First-principles data

| Compound | Space group | Method | Mean ρ0 × λ over crystal directions [10⁻¹⁶ Ω m²] | Resistivity–mean free path product in the basal plane [10⁻¹⁶ Ω m²] | ρλ along the c-axis [10⁻¹⁶ Ω m²] | Poisson's ratio νH in the Hill approximation | Longitudinal sound velocity vl (polycrystalline) [km s⁻¹] | Transverse wave speed cT in a polycrystalline solid [km s⁻¹] |
|---|---|---|---|---|---|---|---|---|
| tetragonal ZrRh₂Pd | P4/mmm | DFT (PBEsol) | 7.989 | 7.692 | 8.657 | 0.286 | 5.795 | 3.173 |
| tetragonal RuPdSi₂ | P4/mmm | DFT (PBEsol) | 11.02 | 11.24 | 10.60 | 0.378 | 5.932 | 2.626 |